Computed values

AuBr (001) (P4_2/ncm)/ZrO2 (111) (P2_1/c) heterostructure; r2SCAN+rVV10 with HSE06 band edges; valence band offset of AuBr with respect to ZrO2 1.80 eV; conduction band offset of AuBr with respect to ZrO2 -0.898 eV